Computed values

low-density a-InGaZnO4 (ρ = 5.24 g/cm³), O atom (neighbours Zn at 1.96 Å (which has 4 O), Zn at 1.98 Å (4 O), In at 2.19 Å (6 O), In at 2.22 Å (4 O); 2.51 Å from the defect) at an O vacancy (charge 0; the missing O was bonded to 2 In and 1 Zn; nearest metals In at 1.6 Å, In at 1.7 Å, Zn at 2.2 Å, Ga at 3.2 Å and Zn at 3.3 Å) by r²SCAN (remark: such values missed their lab check; a learned potential made the glass) → quadrupole coupling C_Q of ¹⁷O -2.03 MHz, field-gradient asymmetry η 0.69